DFT results

With transition-state theory on HSE06-D3(BJ)//r2SCAN+rVV10, we obtain for HCOOH adsorbed on amorphous Al2O3 surface bearing 7.2 OH groups per nm² (cell footprint 1.11 nm²) (remark: not checked against measurements; includes a surface proton's move; one patch of a glass that a learned potential made; the slab has a lower form) a Arrhenius activation energy of molecular desorption (250 °C) of 1.20 eV, a log10 of the rate constant of molecular desorption in s⁻¹ (150 °C) of 3.2, a log10 of the rate constant of molecular desorption in s⁻¹ (250 °C) of 6.0, a log10 of the rate constant of molecular desorption in s⁻¹ (350 °C) of 7.8 and a log10 of the rate constant of molecular desorption in s⁻¹ (450 °C) of 9.2.
Calculations on MoCl5 adsorbed on a full inhibitor layer of acetylacetone (enol) (bound by Hacac + NH2* → C5H7O2* + NH3; 3.4 per nm²), less one molecule per cell, on a-Si3N4 surface bearing 4.3 NH2 groups and 4.3 NH groups per nm² (cell footprint 1.16 nm²) with transition-state theory on r2SCAN+rVV10 (remark: not checked against measurements; one patch of a glass that a learned potential made; the slab has a lower form; with estimated vibrations) yield a Arrhenius activation energy of molecular desorption (400 °C) of 1.46 eV, a log10 of the prefactor of molecular desorption in s⁻¹ (400 °C) of 19.1, a log10 of the rate constant of molecular desorption in s⁻¹ (250 °C) of 4.9, a log10 of the rate constant of molecular desorption in s⁻¹ (400 °C) of 8.1 and a log10 of the rate constant of molecular desorption in s⁻¹ (550 °C) of 10.1.
With transition-state theory on r2SCAN+rVV10, we obtain for MoO2Cl2 adsorbed on 0.25 ML O(hcp)/Ru(0001) in the (2×2) phase (cell footprint 1.01 nm²) (remark: not checked against measurements) a Arrhenius activation energy of molecular desorption (250 °C) of 2.41 eV, a log10 of the prefactor of molecular desorption in s⁻¹ (250 °C) of 17.8, a log10 of the rate constant of molecular desorption in s⁻¹ (150 °C) of -11.0, a log10 of the rate constant of molecular desorption in s⁻¹ (250 °C) of -5.5, a log10 of the rate constant of molecular desorption in s⁻¹ (350 °C) of -1.7 and a log10 of the rate constant of molecular desorption in s⁻¹ (450 °C) of 0.9.
With transition-state theory on r2SCAN+rVV10, we obtain for tetraisopropoxohafnium adsorbed on a full inhibitor layer of acetic acid (bound by AcOH + OH* → C2H3O2* + H2O; 3.4 per nm²) on amorphous SiO2 with 4.1 OH per nm² (1.45 nm² cell) (remark: not checked against measurements; one patch of a glass that a learned potential made; the slab has a lower form; with estimated vibrations) a Arrhenius activation energy of molecular desorption (250 °C) of 1.58 eV, a log10 of the prefactor of molecular desorption in s⁻¹ (250 °C) of 23.1, a log10 of the rate constant of molecular desorption in s⁻¹ (150 °C) of 4.3, a log10 of the rate constant of molecular desorption in s⁻¹ (250 °C) of 7.9 and a log10 of the rate constant of molecular desorption in s⁻¹ (350 °C) of 10.3.
With transition-state theory on r2SCAN+rVV10, we obtain for bis(ethylcyclopentadienyl)ruthenium adsorbed on a full inhibitor layer of bis(dimethylamino)dimethylsilane (bound by SiMe2(NMe2)2 → SiC6H17N2* + ½ H2; 2.0 per nm²), less one molecule per cell, on clean molybdenum (110) surface (cell footprint 1.54 nm²) (remark: not checked against measurements; with estimated vibrations) a Arrhenius activation energy of molecular desorption (250 °C) of 2.33 eV, a log10 of the prefactor of molecular desorption in s⁻¹ (250 °C) of 18.4, a log10 of the rate constant of molecular desorption in s⁻¹ (150 °C) of -9.4, a log10 of the rate constant of molecular desorption in s⁻¹ (250 °C) of -4.1 and a log10 of the rate constant of molecular desorption in s⁻¹ (350 °C) of -0.5.
With transition-state theory on optB88-vdW//r2SCAN+rVV10, we obtain for bis(cyclopentadienyl)dimethylhafnium adsorbed on a full inhibitor layer of bis(dimethylamino)dimethylsilane (bound by SiMe2(NMe2)2 + H* → SiC4H12N* + C2H7N; 1.7 per nm²) on amorphous HfO2 with 6.7 OH per nm² (1.19 nm² cell) (remark: not checked against measurements; one patch of a glass that a learned potential made; with estimated vibrations) a Arrhenius activation energy of molecular desorption (250 °C) of 0.71 eV, a log10 of the rate constant of molecular desorption in s⁻¹ (150 °C) of 9.4, a log10 of the rate constant of molecular desorption in s⁻¹ (250 °C) of 11.0 and a log10 of the rate constant of molecular desorption in s⁻¹ (350 °C) of 12.1.
With transition-state theory on optB88-vdW//r2SCAN+rVV10, we obtain for tricarbonyl(trimethylenemethane)ruthenium adsorbed on a full inhibitor layer of butylphosphonic acid (bound by BuPO3H2 + OH* → PC4H10O3* + H2O; 5.6 per nm²), less one molecule per cell, on Cu2O(100) slab with 5.6 bridge-bonded OH per nm² (native Cu oxide model) (cell footprint 1.43 nm²) (remark: not checked against measurements; the reference layer relaxed to a lower form; with estimated vibrations) a Arrhenius activation energy of molecular desorption (250 °C) of 0.71 eV, a log10 of the rate constant of molecular desorption in s⁻¹ (150 °C) of 9.0, a log10 of the rate constant of molecular desorption in s⁻¹ (250 °C) of 10.7 and a log10 of the rate constant of molecular desorption in s⁻¹ (350 °C) of 11.8.
Calculations on Mo(C6H6)2 adsorbed on amorphous Ta2O5 surface bearing 4.7 OH groups per nm² (cell footprint 1.27 nm²) with transition-state theory on HSE06-D3(BJ)//r2SCAN+rVV10 (remark: not checked against measurements; a structure isn't fully relaxed; one patch of a glass that a learned potential made; the slab has a lower form) yield a Arrhenius activation energy of molecular desorption (250 °C) of 1.24 eV, a log10 of the rate constant of molecular desorption in s⁻¹ (150 °C) of 2.1, a log10 of the rate constant of molecular desorption in s⁻¹ (250 °C) of 4.9, a log10 of the rate constant of molecular desorption in s⁻¹ (350 °C) of 6.8 and a log10 of the rate constant of molecular desorption in s⁻¹ (450 °C) of 8.2.
Calculations on HfCl4 adsorbed on a full inhibitor layer of HCOOH (bound by HCOOH → CHO2* + ½ H2; 6.7 per nm²) on clean copper (111) surface (cell footprint 1.48 nm²) with transition-state theory on r2SCAN+rVV10 (remark: not checked against measurements; the inhibitors move aside, over an unknown barrier; with estimated vibrations) yield a Arrhenius activation energy of molecular desorption (250 °C) of 1.71 eV, a log10 of the prefactor of molecular desorption in s⁻¹ (250 °C) of 16.8, a log10 of the rate constant of molecular desorption in s⁻¹ (150 °C) of -3.5, a log10 of the rate constant of molecular desorption in s⁻¹ (250 °C) of 0.4 and a log10 of the rate constant of molecular desorption in s⁻¹ (350 °C) of 3.0.
Calculations on isopropoxodimethylaluminium adsorbed on a full inhibitor layer of bis(dimethylamino)dimethylsilane (bound by SiMe2(NMe2)2 → SiC4H12N* + C2H6N*; 1.3 per nm²), less one molecule per cell, on clean tungsten (110) surface (cell footprint 1.48 nm²) with transition-state theory on rev-vdW-DF2//r2SCAN+rVV10 (remark: not checked against measurements; with estimated vibrations) yield a Arrhenius activation energy of molecular desorption (250 °C) of 2.34 eV, a log10 of the rate constant of molecular desorption in s⁻¹ (150 °C) of -8.0, a log10 of the rate constant of molecular desorption in s⁻¹ (250 °C) of -2.6 and a log10 of the rate constant of molecular desorption in s⁻¹ (350 °C) of 1.0.
With transition-state theory on optB88-vdW//r2SCAN+rVV10, we obtain for MoO2Cl2 adsorbed on a full inhibitor layer of butanal (bound by butanal + H* → C4H9O*; 3.0 per nm²), less one molecule per cell, on hydroxylated m-ZrO2(-111) with 4.5 × 10¹⁴ bridging OH/cm² (cell footprint 1.33 nm²) (remark: not checked against measurements; with estimated vibrations) a Arrhenius activation energy of molecular desorption (400 °C) of 2.03 eV, a log10 of the rate constant of molecular desorption in s⁻¹ (250 °C) of -0.9, a log10 of the rate constant of molecular desorption in s⁻¹ (400 °C) of 3.5 and a log10 of the rate constant of molecular desorption in s⁻¹ (550 °C) of 6.2.
With transition-state theory on rev-vdW-DF2//r2SCAN+rVV10, we obtain for tetrakis(dimethylamido)hafnium adsorbed on a full inhibitor layer of trimethoxy(propyl)silane (bound by Si(nPr)(OMe)3 + H* → SiC5H13O2* + CH4O; 1.8 per nm²) on O-covered TiN(111) (1 ML O in the sites the next N layer would occupy), 1/3 of the O carrying H (cell footprint 1.62 nm²) (remark: not checked against measurements; with estimated vibrations) a Arrhenius activation energy of molecular desorption (250 °C) of 0.68 eV, a log10 of the rate constant of molecular desorption in s⁻¹ (150 °C) of 10.9 and a log10 of the rate constant of molecular desorption in s⁻¹ (250 °C) of 12.5.